Simulation summary

a-SiO2 with an OH site density of 4.1 sites/nm², reaction [C2H3O2]* + Hf(NMe2)4 → NMe2* + [C2H3O2]Hf(NMe2)3 (Hf(NMe2)4 = tetrakis(dimethylamido)hafnium) at a full inhibitor layer of acetic acid (bound by AcOH + OH* → C2H3O2* + H2O; 3.4 per nm²), less one molecule per cell,, 1.45 nm² cell by r²SCAN+rVV10 (remark: not checked against measurements; one patch of a glass that a learned potential made; the slab has a lower form) → reaction energy from the separated reactants to the adsorbed products -1.61 eV, overall reaction energy, separated reactants to separated products -0.63 eV
a-Al2O3 with an OH site density of 7.2 sites/nm², reaction O-H* + MoCl5 → O-MoCl4* + HCl at a full inhibitor layer of CF3C2H4SH (bound by CF3C2H4SH + OH* → C3H4SF3* + H2O; 2.7 per nm²), 1.11 nm² cell by optB88-vdW//r²SCAN+rVV10 (remark: not checked against measurements; one patch of a glass that a learned potential made; other bonds change too; the slab has a lower form) → overall reaction energy, separated reactants to separated products -0.62 eV
reaction Hf(N(CH3)2)2N* → Hf(N(CH3)2)N* + N(CH3)2* on Hf/N-terminated HfN(100) by RPBE//rev-vdW-DF2 (remark: this method puts whole depositions too far uphill; the program warned about an electronic state) → reaction energy at infinite separation of the adsorbed species 0.72 eV
TiN(111), with a full layer of O in the places of the next N, and H on one O in three, carrying the product of Mo(CO)6 → Mo(CO)5* + CO, reaction Mo(CO)5* + H2 → Mo(CO)4(H2)* + CO, 0.93 nm² cell by optB88-vdW//r²SCAN+rVV10 (remark: not checked against measurements; the precursor's own reaction is doubtful) → reaction energy from the separated reactants to the adsorbed products 0.75 eV, overall reaction energy, separated reactants to separated products 1.09 eV, reaction energy for desorption of the gaseous product 0.34 eV
splitting of surface-bound MoO(NH)Cl4 into surface-bound MoO(NH)Cl3 and one chlorine adatom on the (001) face of beta-Mo2N terminated by molybdenum and nitrogen by optB88-vdW//rev-vdW-DF2 (remark: this method puts whole depositions too far uphill) → reaction energy at infinite separation of the adsorbed species -2.43 eV
surface reaction CH3NCH_ads → CH3NC_ads + H_ads on IrAl(110), Al/Ir termination by RPBE//rev-vdW-DF2 (remark: not checked against measurements) → reaction energy at infinite separation of the adsorbed species -0.48 eV
clean (110) face of InP, reaction As (adatom) + P (top layer) → As (top layer) + P (adatom) (an adatom's exchange into the top layer), 1.47 nm² cell by rev-vdW-DF2//r²SCAN+rVV10 (remark: not checked against measurements) → energy of reaction 0.31 eV, reaction energy to the product at the most stable site found 0.05 eV
GeO2 (amorphous), reaction Ge-O + HF → Ge-F + H-O of one molecule with one Ge-O bond, at one 1.76 Å bond picked as typical, with the attacked Ge bonded to O at 1.75, O at 1.76, O at 1.77 and O at 1.77 Å, and the leaving O to 2 Ge at an angle of 126° to the bond by PBE0-D3(BJ) on r²SCAN+rVV10 geometries (remark: the same calculation in r2SCAN+rVV10 missed its lab check on reaction energies; a learned potential made the glass; the attacked bond doesn't fully break) → ΔE_rxn (vs. free molecule + empty glass, negative = favourable) -0.01 eV
the reaction Ru(Me-amd)(CO)2* → Ru(CO)2* + Me-amd* on Ru/Si-terminated CsCl-type RuSi(110), Me-amd: N,N'-dimethylacetamidinate by rev-vdW-DF2 (remark: this method puts whole depositions too far uphill) → reaction energy at infinite separation of the adsorbed species 0.17 eV
elementary step C2H5* + * → CH3CH* + H* on Ir(211) by optB88-vdW//rev-vdW-DF2 (remark: not checked against measurements) → reaction energy at infinite separation of the adsorbed species -0.50 eV
CH3C(CH)O(ads) → CH3C(C)O(ads) + H(ads) on Al-terminated RuAl(100) by optB88-vdW//rev-vdW-DF2 (remark: not checked against measurements) → reaction energy at infinite separation of the adsorbed species 0.37 eV
bare C54-phase TiSi2(001), reaction HfCl4 → HfCl3* + Cl* at a full inhibitor layer of bis(dimethylamino)dimethylsilane (bound by SiMe2(NMe2)2 → SiC4H12N* + C2H6N*; 1.3 per nm²), less one molecule per cell,, 1.57 nm² cell by r²SCAN+rVV10 (remark: not checked against measurements; the slab has a lower form) → reaction energy from the separated reactants to the adsorbed products -3.69 eV
bare (111) face of copper, reaction [C4H9O3P]H* + Hf(OtBu)4 → [C4H9O3P]Hf(OtBu)3* + tBuOH (Hf(OtBu)4 = tetrakis(tert-butoxo)hafnium) at a full inhibitor layer of butylphosphonic acid (bound by BuPO3H2 → PC4H10O3* + ½ H2; 5.4 per nm²), less one molecule per cell,, 1.48 nm² cell by r²SCAN+rVV10 (remark: not checked against measurements; a chelated product may be lower; a product has no bond to the surface, and might desorb; the reference layer relaxed to a lower form; the separated products may be too high) → overall reaction energy, separated reactants to separated products 1.33 eV
reaction CN* → C* + N* on Si-terminated NbSi2(10-12) by optB88-vdW//rev-vdW-DF2 (remark: not checked against measurements; the surface itself rearranges) → reaction energy at infinite separation of the adsorbed species -0.59 eV
reaction between surface-bound ZnI and H that leaves Zn and HI adsorbed on the (110) plane of molybdenum by RPBE//rev-vdW-DF2 (remark: this method puts whole depositions too far uphill; a bond is so stretched that an adsorbate may be little more than its pieces) → reaction energy at infinite separation of the adsorbed species 2.10 eV
the reaction CH3N* → CH2N* + H* on Si-terminated IrSi(011) (axes b < a < c) by rev-vdW-DF2 (remark: not checked against measurements) → reaction energy at infinite separation of the adsorbed species -0.02 eV